Simulation summary

GeV2O4F2 (space group Pnma, no. 62) was studied in r2SCAN+U, where its B_0 equals 117 GPa.

Ni3Pt2Al4 (space group C2/m, no. 12) was studied in r2SCAN meta-GGA, where its B_0 equals 188 GPa.

Hf2Pt3Au (space group P4mm) was studied in r2SCAN meta-GGA, where its B_0 equals 200 GPa.

PrAu3Al7 (space group R-3c, no. 167) was studied in r2SCAN meta-GGA, where its B_0 equals 110 GPa.